Computed values

[ωB97M-V//r2SCAN+rVV10] AlEt3 adsorbed on α-quartz SiO2(0001) with 9.7 geminal silanols per nm², coverage 0.70 per nm², intact (remark: the same calculation in r2SCAN+rVV10 missed its lab check; counts from the monomer, though the vapour can be largely dimers): electronic adsorption energy ΔE_ads, exothermic negative = -1.22 eV